Simulation summary

Formula	Symmetry	Case	Theory	Result
TaNbCrRu	P4mm, tetragonal	(1 1 0)-oriented surface, thickness t = 4.4 Å	MS-PBEl	calculated Eg 0.00 eV
Ca3Hg2As3P	Cm	-	HSE06	heat of formation -0.77 eV atom⁻¹